Simulation summary

Crystal; Symmetry; Case; Theory; Remark; Result
dititanium nitride; P4_2/mnm; indium interstitial migration; optB86b-vdW on r²SCAN geometries; "not checked against measurements; a lower, disordered structure isn't counted"; "migration barrier (along [001]) 0.28 eV; migration barrier (in all three dimensions) 2.13 eV; solution energy at the highest saddle (against bulk In) 6.65 eV"
interstitial O near the interface of amorphous HfO2 on amorphous Al2O3; -; 0.1 Å into the amorphous Al2O3 from interface 2, bonded to 1 Al + 2 Hf + 1 O at charge 0, bonded to 1 Al + 2 Hf at charge -2; HSE06; one site in one model; "net spin moment (charge state -2) 0.00 μB; length of the O atom's shortest bond, to Al (charge state -2) 1.895 Å; intrinsic atomic orbital (IAO) charge of the O atom (charge state -2) -0.77 e"
amorphous In-Zn-O with In:Zn = 1:1; -; "H atom (of a hydroxyl; nearest O at 0.986 and 1.68 Å; its O has Zn at 2.18 Å (which has 5 O), In at 2.24 Å (5 O), In at 2.25 Å (5 O)) at interstitial H (charge +1; as a hydroxyl; nearest metals Zn at 2.3 Å, Zn at 2.3 Å, Zn at 2.6 Å, In at 2.6 Å and In at 2.8 Å)"; HSE06 on r²SCAN geometries; "such values missed their lab check, which had only other elements; a learned potential made the glass"; "quadrupole coupling C_Q of ²H 0.224 MHz; field-gradient asymmetry η 0.03"
Al(CH3)2Cl·CH3CH(CH3)OH adduct preceding gas-phase protolysis to Al(CH3CH(CH3)O)(CH3)Cl and CH4; -; calculated as a singlet; ωB97X-D3(BJ); -; "H-C distance (bond that the reaction forms) 2.97 Å; H-C Mayer bond order (bond that the reaction forms) 0.00"
clean c-TaN(100) with a distorted structure; -; "Cl atom (bonded to Ta of the surface; one of 3 alike) of reacted PCl3 (split into P (on N and Ta) and 3 × Cl (on Ta)), adsorption density 0.65 nm⁻²"; PBEsol ΔSCF on r²SCAN+rVV10 geometries; "not checked against measurements; the thin slab distorts; the surface is metastable, as it has a lower form; the slab is probably too thin, so it may be 0.4 eV off; other products may be lower"; core-level Cl 2p3/2 binding-energy shift (relative to Cl bonded to P in gaseous PCl3, after adding the adsorbate-free surface's work function) -4.71 eV
β-Si3N4(0001) with 6.0 OH and 6.0 NH per nm²; -; "etch step (*N)SiF3 + HF(g) + H2O(g) → *NH + H2O(g) + SiF4(g) (HF breaking the last Si-N back bond, with H2O as the proton's relay; once the site has reacted with 2 HF), 1.50 nm² cell"; r²SCAN+rVV10; "the adsorbed state has already changed a bond; the reference surface relaxed to a lower form; the surface is metastable, as it has a lower form"; "zero-point correction to the activation barrier (from the adsorbed state) -0.14 eV; zero-point correction to the co-adsorption energy of both molecules before reaction 0.18 eV"
Ru(0001), with a quarter layer of O in hcp hollows (2×2); -; recoil ejection of O from the surface, highest-lying O (3 O-Ru bonds to the surface) kicked 50° from the outward normal at a random open azimuth, 1.01 nm² in-plane cell, 0 K; r²SCAN molecular dynamics; "this method missed its lab check on differences between elements' cohesive energies; may be off, as the trajectory didn't conserve energy well; a weaker kick sends it skimming sideways, and might free it in the end"; "threshold recoil energy 12.9 eV; ratio of the threshold recoil energy to the frozen-atom removal energy 2.16"
surface reaction HCO_ad → CH_ad + O_ad on Si-terminated Mo3Si(110) in the presence of 11.1 coadsorbed C per nm²; -; supercell area of 1.35 nm²; rev-vdW-DF2; "this method missed its lab check on clean surfaces' barriers; the surface itself rearranges; the layer rearranges into a lower form than its reference; the layer has a lower arrangement that the search missed; counts from the reactant's rearranged layer; may include a further rebuilding of the surface"; activation barrier from the adsorbed reactant 0.98 eV